When Ni2NCl (space group P-4m2, #115) is calculated with PET-OMat-S (machine-learned potential), the elastic stiffness coefficient c44 is 3.81 GPa, the ν_VRH is 0.411, the polycrystalline longitudinal elastic wave velocity vl is 4.349 km s⁻¹, the polycrystalline transverse sound velocity is 1.687 km s⁻¹ and the elastic Debye temperature θD is 239.9 K. When V2TaZrN4 (space group R-3m, #166) is calculated with PET-OMAD-S (machine-learned potential), the elastic stiffness coefficient c44 is 182.2 GPa, the ν_VRH is 0.333, the polycrystalline longitudinal elastic wave velocity vl is 6.787 km s⁻¹, the polycrystalline transverse sound velocity is 3.394 km s⁻¹ and the elastic Debye temperature θD is 530.0 K. We ran MACE-MPA-0 (machine-learned potential) on TiCaO2Te (space group P4/mmm, #123) and found that its elastic stiffness coefficient c44 is 3.67 GPa, its ν_VRH is 0.334, its polycrystalline longitudinal elastic wave velocity vl is 5.096 km s⁻¹, its polycrystalline transverse sound velocity is 2.544 km s⁻¹ and its elastic Debye temperature θD is 322.7 K. We ran MACE-MPA-0 (machine-learned potential) on Zn2MgO3 (space group P6_3mc, #186) and found that its elastic stiffness coefficient c44 is 38.78 GPa, its ν_VRH is 0.351, its polycrystalline longitudinal elastic wave velocity vl is 6.354 km s⁻¹, its polycrystalline transverse sound velocity is 3.047 km s⁻¹ and its elastic Debye temperature θD is 441.5 K. When WSO6 (space group P4/mmm) is calculated with MACE-MPA-0 (machine-learned potential), the elastic stiffness coefficient c44 is 79.89 GPa, the ν_VRH is 0.232, the polycrystalline longitudinal elastic wave velocity vl is 8.286 km s⁻¹, the polycrystalline transverse sound velocity is 4.896 km s⁻¹ and the elastic Debye temperature θD is 701.5 K. When ordered Ga0.5Al0.5As0.5Sb0.5 (space group P3m1, #156) is calculated with PET-MAD-S 1.6 (machine-learned potential), the elastic stiffness coefficient c44 is 27.83 GPa. When ordered AlTe0.5Se0.5 (space group R3m, #160) is calculated with MACE-MPA-0+D3(BJ) (machine-learned potential), the elastic stiffness coefficient c44 is 11.93 GPa and the ν_VRH is 0.268. When ordered Ge0.3Si0.7 (space group R3m, #160) is calculated with PET-OMat-S (machine-learned potential), the elastic stiffness coefficient c44 is 51.09 GPa, the ν_VRH is 0.205, the estimated Vickers hardness (empirical correlation) is 8.559 GPa, the polycrystalline longitudinal elastic wave velocity vl is 6.877 km s⁻¹, the polycrystalline transverse sound velocity is 4.187 km s⁻¹ and the elastic Debye temperature θD is 496.9 K. When LiYS2 (space group R-3m) is calculated with PET-OMat-S (machine-learned potential), the elastic stiffness coefficient c44 is 17.81 GPa, the ν_VRH is 0.261, the polycrystalline longitudinal elastic wave velocity vl is 5.097 km s⁻¹, the polycrystalline transverse sound velocity is 2.897 km s⁻¹ and the elastic Debye temperature θD is 350.9 K. We ran DFT-PBEsol on ZnOsYLu (space group F-43m, #216) and found that its elastic stiffness coefficient c44 is 56.22 GPa, its ν_VRH is 0.327, its polycrystalline longitudinal elastic wave velocity vl is 3.934 km s⁻¹, its polycrystalline transverse sound velocity is 1.994 km s⁻¹ and its elastic Debye temperature θD is 247.7 K. When PbYGaO4 (space group I4mm) is calculated with MACE-MPA-0+D3(BJ) (machine-learned potential), the elastic stiffness coefficient c44 is 80.58 GPa. We ran PET-OMat-S (machine-learned potential) on In4CuAu (space group I422, #97) and found that its elastic stiffness coefficient c44 is 1.18 GPa and its ν_VRH is 0.465.